We ran ωB97M-V/SMD//B3LYP-D4 on the second intermediate in the aqueous cleavage of the Ge-Si bond of Ge(SiH3)(OH)F-SiH3 (a cluster model of SiGe) by HF2⁻ (3 further explicit waters, etchant at 1 mol/L, associative path; at this point: with the bond broken and a new group on the center) and found that its intrinsic atomic orbital charge on the central Ge is 1.41 e and its intrinsic atomic orbital charge on the leaving Si is -0.27 e.

When the second intermediate in the aqueous cleavage of the Ge-Si bond of Ge(SiH3)(OH)2-SiH3 (a cluster model of SiGe) by HF2⁻ (6 further explicit waters, etchant at 1 mol/L, associative path; at this point: with the bond broken and a new group on the center) is calculated with ωB97M-V/SMD//B3LYP-D4, the intrinsic atomic orbital charge on the central Ge is 1.37 e, the intrinsic atomic orbital charge on the leaving Si is -0.27 e and the Ge-F Wiberg bond order (new bond) is 0.59.